Formula & Symmetry & Method & Remark & Calculated band gap [eV] & experiment \\
\hline
tetragonal Cd2K3Cl2F5 & I4/mmm, no. 139 & HSE06 & - & 5.3 & - \\
triclinic Fe4O5F3 & P1, no. 1 & r2SCAN+U & - & 0.5 & - \\
monoclinic InMnBrCl2 & P21/m, no. 11 & HSE06 & - & 3.7 & - \\
monoclinic Ga3Mn6Cr & P21/m, no. 11 & r2SCAN & - & 0.0 & - \\
cubic TaCrPb2O6 & Fm-3m, no. 225 & HSE06 & - & 3.6 & - \\
monoclinic BiO2 & C2/c, no. 15 & GW (G₀W₀@r2SCAN) & - & 2.5 & optical gap 2.0 eV (monoclinic, powder, UV-Vis diffuse reflectance) \\
monoclinic ordered Sr0.5Ca0.5S3 & C2, no. 5 & HSE06 & - & 2.0 & - \\
rhombohedral InHf2P3O12 & R-3c, no. 167 & HSE06 & - & 5.6 & - \\
hexagonal Zn2PdLa6 & P-62m, no. 189 & r2SCAN & - & 0.0 & - \\
orthorhombic LiMoO6As & Pna21, no. 33 & r2SCAN & - & 2.9 & - \\
cubic NiNa6Cl8 & Fm-3m, no. 225 & HSE06 & - & 4.6 & - \\
cubic CrRbFr2F6 & Fm-3m, no. 225 & r2SCAN+U & - & 4.2 & - \\
hexagonal SnAuDy & P63mc, no. 186 & HSE06 & 4f levels left out & 0.0 & - \\
Ti4SnSiC2 & P-6m2 & HSE06 & - & 0.0 & - \\
SrMg2P2 & P-3m1 & HSE06 & - & 2.1 & - \\
orthorhombic Ga5Cu6Sc3 & Immm, no. 71 & r2SCAN & - & 0.0 & - \\